{"formula": "orthorhombic CrFeAlB2", "sg": "Amm2", "xc": "DFT-r2SCAN", "reflectance (450 nm) [%]": 48, "reflectance (550 nm) [%]": 46, "reflectance (633 nm) [%]": 50, "reflectance (650 nm) [%]": 51}
{"formula": "orthorhombic Sc2ZnAl5", "sg": "Pbam", "xc": "DFT-r2SCAN", "reflectance (450 nm) [%]": 62, "reflectance (550 nm) [%]": 63, "reflectance (633 nm) [%]": 57, "reflectance (650 nm) [%]": 57}
{"formula": "Sr2CuAuAs2", "sg": "P-6m2", "xc": "DFT-r2SCAN", "reflectance (450 nm) [%]": 47, "reflectance (550 nm) [%]": 49, "reflectance (633 nm) [%]": 41, "reflectance (650 nm) [%]": 39}
{"formula": "orthorhombic Nb6Mo5Al", "sg": "Immm", "xc": "DFT-r2SCAN", "reflectance (450 nm) [%]": 56, "reflectance (550 nm) [%]": 60, "reflectance (633 nm) [%]": 63, "reflectance (650 nm) [%]": 64}
{"formula": "monoclinic Y6Ge2As3Te", "sg": "C2/m", "xc": "r2SCAN+rVV10", "reflectance (450 nm) [%]": 33, "reflectance (550 nm) [%]": 31, "reflectance (633 nm) [%]": 34, "reflectance (650 nm) [%]": 34}
{"formula": "orthorhombic SrMnN3", "sg": "Cmcm", "xc": "DFT-r2SCAN", "reflectance (450 nm) [%]": 37, "reflectance (550 nm) [%]": 50, "reflectance (633 nm) [%]": 46, "reflectance (650 nm) [%]": 46}
{"formula": "tetragonal HfRhIrIn", "sg": "I-4m2", "xc": "DFT-r2SCAN", "reflectance (450 nm) [%]": 45, "reflectance (550 nm) [%]": 47, "reflectance (633 nm) [%]": 53, "reflectance (650 nm) [%]": 55}
{"formula": "tetragonal Ga3Sn5", "sg": "P4/mmm", "xc": "DFT-r2SCAN", "reflectance (450 nm) [%]": 87, "reflectance (550 nm) [%]": 84, "reflectance (633 nm) [%]": 89, "reflectance (650 nm) [%]": 90}
{"formula": "tetragonal ScZr2Rh", "sg": "I4/mmm", "xc": "DFT-r2SCAN", "reflectance (450 nm) [%]": 50, "reflectance (550 nm) [%]": 55, "reflectance (633 nm) [%]": 59, "reflectance (650 nm) [%]": 59}
{"formula": "LaPd4GaAl2", "sg": "R-3m", "xc": "DFT-r2SCAN", "reflectance (450 nm) [%]": 43, "reflectance (550 nm) [%]": 58, "reflectance (633 nm) [%]": 71, "reflectance (650 nm) [%]": 72}
{"formula": "La2Ge3", "sg": "Immm", "xc": "DFT-r2SCAN", "reflectance (450 nm) [%]": 53, "reflectance (550 nm) [%]": 54, "reflectance (633 nm) [%]": 56, "reflectance (650 nm) [%]": 57}
{"formula": "monoclinic Pd8ZnAl2", "sg": "C2/m", "xc": "DFT-r2SCAN", "reflectance (450 nm) [%]": 55, "reflectance (550 nm) [%]": 58, "reflectance (633 nm) [%]": 62, "reflectance (650 nm) [%]": 62}
{"formula": "monoclinic ScHf5", "sg": "Cm", "xc": "DFT-r2SCAN", "reflectance (450 nm) [%]": 55, "reflectance (550 nm) [%]": 57, "reflectance (633 nm) [%]": 50, "reflectance (650 nm) [%]": 49}
{"formula": "ScNi2Sb2", "sg": "P4/nmm", "xc": "DFT-r2SCAN", "reflectance (450 nm) [%]": 43, "reflectance (550 nm) [%]": 50, "reflectance (633 nm) [%]": 53, "reflectance (650 nm) [%]": 53}
{"formula": "tetragonal Sc3Rh2Al", "sg": "P4/mmm", "xc": "DFT-r2SCAN", "reflectance (450 nm) [%]": 43, "reflectance (550 nm) [%]": 48, "reflectance (633 nm) [%]": 53, "reflectance (650 nm) [%]": 54}
{"formula": "orthorhombic BaCaCuSi3", "sg": "Fmmm", "xc": "DFT-r2SCAN", "reflectance (450 nm) [%]": 41, "reflectance (550 nm) [%]": 41, "reflectance (633 nm) [%]": 36, "reflectance (650 nm) [%]": 36}